Computed values

compound; space group; method; remark; result; lab value
cristobalite-like BPO4; -; r2SCAN; doubtful; harmonic average of the effective mass of holes over crystal directions 3.649 mₑ; -
ordered Sc0.25Ga0.25Al0.5N; Pm; PBE; -; E_form -1.18 eV atom⁻¹; -
ordered PbZr0.5Ti0.5O3; I4/m; RPBE; -; cell volume per atom 13.7 A^3/atom; -
tetragonal perovskite SrRuO3; I4/mcm; LAK; -; net magnetization 0.40 Bohr magnetons per atom; SrRuO3 (GdFeO3-type orthorhombic perovskite, Pnma): saturation moment per atom = 0.32 μB (approximate)